DFT results

Task: estimate the r²SCAN result for SrI2·H2O (Pnma, No. 62).
Answer: stiffness matrix element C11 10.3 GPa, stiffness matrix element C12 10.6 GPa, stiffness matrix element C13 10.2 GPa, stiffness matrix element C22 43.2 GPa, stiffness matrix element C23 16.5 GPa and stiffness matrix element C33 41.4 GPa

Q: What does r²SCAN give for WNi6Rh (I4/mmm)?
A: The stiffness matrix element C11 is 364 GPa, the stiffness matrix element C12 is 182 GPa, the stiffness matrix element C13 is 203 GPa, the stiffness matrix element C33 is 264 GPa, the stiffness matrix element C44 is 155 GPa and the stiffness matrix element C66 is 116 GPa.